| Compound | System | Theory | Remark | Segregation energy from its most stable site in bulk W (negative if bound) [eV] |
|---|---|---|---|---|
| bcc W bicrystal containing interstitial C at an asymmetric Σ75 boundary, (3 -4 0)∥(2 -11 10), misoriented by 52.2° | MLIP stability rank 96/135 (rank 1 most stable), solute coverage 0.66 atoms/nm² | r²SCAN | not checked against measurements | -0.83 |